{"compound": "orthorhombic LaYAg₂", "space_group": "No. 38", "method": "SevenNet-0 (machine-learned potential)", "average volume per atom [A^3/atom]": 26.8}
{"compound": "RbLi2InBr5Cl", "space_group": "P1", "system": "at 2 GPa", "method": "DD-r2SCANH", "calculated band gap [eV]": 5.93}
{"compound": "RbLiWO4", "space_group": "I-4", "method": "DFT (PBEsol)", "bulk modulus K [GPa]": 21}
{"compound": "Ba4SnGe3O12", "space_group": "P1", "method": "r2SCAN meta-GGA", "mean nearest-neighbour (NN) distance of tin for a coordination number of 4 [Å]": 1.979}
{"compound": "rhombohedral TiRh₃", "space_group": "No. 166", "method": "r2SCAN meta-GGA", "a-axis length [Å]": 5.403, "cell length c [Å]": 6.616, "D_calc [g/cc]": 10.62, "average nearest-neighbour interatomic distance [Å]": 2.701, "mean nearest-neighbour (NN) distance of titanium for a coordination number of 12 [Å]": 2.701, "measured": "TiRh3 (Pm-3m): density = 10.51 g/cm³"}
{"compound": "Rb2TeS2", "space_group": "Cmc21", "method": "PET-OMat-S (machine-learned potential)", "average volume per atom [A^3/atom]": 34.2}
{"compound": "orthorhombic ordered Ga₀.₁₂₅Al₀.₈₇₅N", "space_group": "No. 65", "system": "+2% biaxial strain in the (001) plane", "method": "r2SCAN meta-GGA", "calculated smallest direct gap [eV]": 4.105}
{"compound": "rhombohedral ZnCN₂", "space_group": "No. 166", "method": "OFR2", "remark": "doubtful", "hole effective mass (harmonic mean over directions) [m₀]": 0.848}